Simulation summary

At the vdW-DF3-opt1 level, neutral oxygen at an interstitial site (O_i) in PdAu6Cu (P4/mmm) (32-atom cell) shows a mean density of states in a window of roughly ±0.4 eV centred on E_F of 0.327 states/eV per atom.

According to hybrid DFT (HSE06), a substitutional silver impurity at the magnesium site (AgMg) (13-fold site) in Mg2Hf2Pt3 (R3m) (1 in 8) (remark: doubtful) has a mean density of states in a window of roughly ±0.4 eV centred on E_F of 0.307 states/eV per atom.

At the optPBE-vdW level, V2Ni13 (P-1) shows a mean density of states in a window of roughly ±0.4 eV centred on E_F of 1.311 states/eV per atom.

According to hybrid DFT (HSE06), a substitutional boron impurity at the carbon site (BC) in Ge5Si2C (Cmm2) (1 in 4) (remark: doubtful) has a mean density of states in a window of roughly ±0.4 eV centred on E_F of 0.179 states/eV per atom.

According to DFT (PBEsol), a substitutional cadmium impurity at the silver site (CdAg) in IrAgCu6 (P4/mmm) (1 in 4) has a mean density of states in a window of roughly ±0.4 eV centred on E_F of 0.584 states/eV per atom.

According to SOGGA, TaRh3 (R-3m) has a mean density of states in a window of roughly ±0.4 eV centred on E_F of 0.589 states/eV per atom.

At the HSE12 level, a substitutional tin impurity at the aluminum site (SnAl) in ZrRuAl (P31m) (1 in 9) shows a mean density of states in a window of roughly ±0.4 eV centred on E_F of 0.476 states/eV per atom.

At the rev-vdW-DF2 level, neutral silver on the silicon site (AgSi) in SrAgSi (P63/mmc) (24-atom cell) shows a mean density of states in a window of roughly ±0.4 eV centred on E_F of 0.543 states/eV per atom.

At the GAM level, a substitutional oxygen impurity at the nitrogen site (ON) (next to 1 Hf and 5 Ti) in HfTi5N4 (P-1) (1 in 12) shows a mean density of states in a window of roughly ±0.4 eV centred on E_F of 0.565 states/eV per atom.

According to DFT (r2SCAN), a neutral native platinum interstitial (Pt_i) in Mg3Pt3Al2 (P63/mcm) (32-atom cell) has a mean density of states in a window of roughly ±0.4 eV centred on E_F of 0.331 states/eV per atom.

According to r²SCAN+SOC, a substitutional indium impurity at the aluminum site (InAl) (site 1 of 6) in RhCu3Al6 (P3m1) (1 in 18) has a mean density of states in a window of roughly ±0.4 eV centred on E_F of 0.180 states/eV per atom.

According to DFT (PBEsol), a substitutional lead impurity at the silicon site (PbSi) (site 5 of 6) in SnSi6C2Ge5 (R3m) (1 in 18) has a mean density of states in a window of roughly ±0.4 eV centred on E_F of 0.098 states/eV per atom.

According to DFT (r2SCAN), CuGaTe2 (P3m1) has a mean density of states in a window of roughly ±0.4 eV centred on E_F of 0.220 states/eV per atom, a modulus of rigidity (Hill average) of 21.59 GPa, a Young's modulus E in the Hill approximation of 56.78 GPa, an elastic modulus C11 of 79.17 GPa, an elastic modulus C12 of 43.52 GPa and an elastic modulus C13 of 26.26 GPa. When CuGaTe2 (chalcopyrite, I-42d) is measured, the Young's modulus is 60.4 GPa (ultrasound).

According to DFT (PBEsol), Al12Co2Ni (C2/m) has a mean density of states in a window of roughly ±0.4 eV centred on E_F of 0.387 states/eV per atom.

According to DFT (PBEsol), a substitutional platinum impurity at the ruthenium site (PtRu) in BaLaRu2Ge2 (P4mm) (1 in 8) has a mean density of states in a window of roughly ±0.4 eV centred on E_F of 0.652 states/eV per atom.

At the LDA (VWN) level, a substitutional scandium impurity at the titanium site (ScTi) in rock-salt TiN (6.25% Sc) shows a mean density of states in a window of roughly ±0.4 eV centred on E_F of 0.402 states/eV per atom.